{"formula": "monoclinic Cd2NpO6Pd", "sg": "No. 12", "xc": "r²SCAN", "Np magnetic moment [μ_B]": 0.95}
{"formula": "triclinic C10H8BiCl3N2", "sg": "No. 2", "xc": "r2SCAN+rVV10", "elastic constant C24 [GPa]": 1.7, "elastic constant C25 [GPa]": -0.7, "elastic constant C26 [GPa]": 36.3, "elastic constant C34 [GPa]": -0.5, "elastic constant C35 [GPa]": 1.4, "elastic constant C36 [GPa]": -3.5}
{"formula": "Fe7Ir", "sg": "I4/mmm", "xc": "r²SCAN", "Ir magnetic moment [μ_B]": 0.74}
{"formula": "trigonal Mg2Rh3Sn", "sg": "No. 164", "case": "119Sn Mössbauer spectroscopy", "xc": "r²SCAN", "δIS (Sn, rel. to CaSnO3 or SnO2) [mm/s]": 1.26, "Sn quadrupole splitting [mm/s]": 0.07, "tin electric field gradient (Vzz) [×10²¹ V/m²]": -0.90, "Sn quadrupolar asymmetry parameter ηQ": 0.00}
{"formula": "orthorhombic CMn3", "sg": "No. 63", "xc": "r²SCAN", "calculated electronic band gap [eV]": 0.00}
{"formula": "rhombohedral Co2PtSn4", "sg": "No. 166", "xc": "r²SCAN", "DOS at the Fermi level [per eV per atom]": 0.52}
{"formula": "triclinic CdF6Sn2", "sg": "No. 2", "xc": "r2SCAN+rVV10", "cadmium electric field gradient (Vzz) [×10²¹ V/m²]": 3.02, "Cd quadrupolar asymmetry parameter ηQ": 0.19}
{"formula": "triclinic C13H10N2O4", "sg": "No. 2", "xc": "r2SCAN+rVV10 shifted to the HSE06 gap", "refractive index at 589 nm at 40° to the c axis": 1.80, "index of refraction at 47° to the a-axis for a wavelength of 589 nm": 1.88, "real part of the refractive index at 589 nm with the electric field 49° off the b axis": 2.15}
{"formula": "triclinic BaF7Fe2", "sg": "No. 2", "xc": "r2SCAN+U", "average Bader volume of Ba [Å^3]": 23.6, "average Bader volume of Fe [Å^3]": 8.4, "average Bader volume of F [Å^3]": 13.5}
{"formula": "monoclinic Ca2S6Tl2U", "sg": "No. 12", "xc": "r2SCAN+rVV10", "average Bader volume of Tl [Å^3]": 31.0, "average Bader volume of Ca [Å^3]": 13.4, "average Bader volume of U [Å^3]": 17.3, "average Bader volume of S [Å^3]": 31.6}
{"formula": "orthorhombic CuMoO6Te", "sg": "No. 18", "xc": "r2SCAN+U+rVV10", "number of electrons in occupied 3d states per Cu atom": 9.2, "copper 3d band centre (filled states only, valence band top at zero) [eV]": -3.28, "number of electrons in occupied 4d states per Mo atom": 3.4, "molybdenum 4d band centre (filled states only, valence band top at zero) [eV]": -4.40, "number of electrons in occupied 5s states per Te atom": 1.4, "tellurium 5s band centre (filled states only, valence band top at zero) [eV]": -8.04}
{"formula": "triclinic C26H18Br2Cl2CuN4O6S2", "sg": "No. 2", "xc": "HSE", "highest Cu on-site moment magnitude within atom-centered spheres [μ_B]": 0.70}
{"formula": "MnPd6Al", "sg": "P4/mmm", "xc": "r²SCAN", "perceptual lightness L*": 82, "a* (CIELAB colour)": -3, "CIE 1976 b* coordinate": -2, "colour coordinate C* (CIELAB)": 4}
{"formula": "monoclinic BiRb2ScTe4", "sg": "No. 10", "xc": "r2SCAN+rVV10", "average partial charge on rubidium by Bader partitioning [e]": 0.77, "average partial charge on bismuth by Bader partitioning [e]": 0.89, "average partial charge on scandium by Bader partitioning [e]": 1.73, "average partial charge on tellurium by Bader partitioning [e]": -1.04}
{"formula": "monoclinic Cu3MnNi4", "sg": "No. 13", "xc": "r²SCAN", "magnetic polarization J [T]": 0.76, "spin polarization at EF [%]": -56}
{"formula": "tetragonal Hf2NSn2Y2", "sg": "No. 139", "xc": "r²SCAN", "maximum ρλ over the transport axes [×10⁻¹⁶ Ω m²]": 23.7}